Simulation summary

The reaction O-Cu(hfac)* + N2H4 → O-Cu(NHNH2)* + Hhfac (co-reactant's ligand exchange; following O-H* + Cu(hfac)2 → O-Cu(hfac)* + Hhfac; the grafted Cu is bonded to one O of the surface) on silanol-terminated SiO2(101) in the α-cristobalite structure, α_OH = 4.9 OH/nm² (single silanols only) (periodic surface cell, 1.63 nm²) was studied in transition-state theory on HSE06-D3(BJ)//r2SCAN+rVV10 with a ωB97M-V cluster correction (remark: r2SCAN+rVV10 missed its lab check on barriers), where its log10 of the gas-surface reaction rate in s⁻¹ per free site at a reactant gas pressure of 1 Torr and 400 °C equals -2.5, its log10 k (s⁻¹) for barrier crossing from the adsorbed state, 100 °C equals -13.5, its log10 k (s⁻¹) for barrier crossing from the adsorbed state, 200 °C equals -7.8, its log10 k (s⁻¹) for barrier crossing from the adsorbed state, 300 °C equals -4.1 and its log10 k (s⁻¹) for barrier crossing from the adsorbed state, 400 °C equals -1.5.